Compound & Space group & Case & Method & Result \\
\hline
ZrHf$_4$Se$_{10}$ & P$\bar{3}$m1, No. 164 & +1.2% biaxial strain in the (0001) plane & MACE-MPA-0+D3(BJ) (machine-learned potential) & cell volume per atom 24.5 Å³ per atom \\
titanium trifluoride & R$\bar{3}$c, No. 167 & on the lattice of InF3 & DFT-PBE & calculated energy gap 0.00 eV \\
gallium trichloride & - & isolated sheet, on the lattice of ScCl3 & DFT-r2SCAN & calculated energy gap 4.15 eV \\
ZrHf$_3$O$_8$ & Amm2, No. 38 & - & GW (G0W0@PBE) & calculated energy gap 6.05 eV \\
Ca$_2$AsCl & P3m1, No. 156 & -1.5% biaxial strain in the (0001) plane & DFT-PBEsol & strain component in the direction normal to (0001) 1.032 % \\
zinc-blende SiGe & - & - & GFN1-xTB (tight binding) & polycrystalline shear modulus in the Voigt-Reuss-Hill approximation 39.16 GPa; E$_{Hill}$ 100.3 GPa; ΔE relative to P$\bar{3}$m1 -7.46 meV atom⁻¹; Hill-averaged Poisson ratio 0.281; hardness (Vickers, empirical estimate) 5.914 GPa \\
WTiO$_5$ & Amm2, No. 38 & +1.5% uniaxial strain along [001] & DFT-r2SCAN & electronic DOS in a window of about ±0.2 eV centered on the Fermi energy 0.051 states/eV per atom; E$_{strain}$ 1.928 meV atom⁻¹; uniaxial stress (+ tensile, − compressive) 3.072 GPa \\
PdCo & P$\bar{6}$m2, No. 187 & - & EAM (force field) & cell volume per atom 13.2 Å³ per atom \\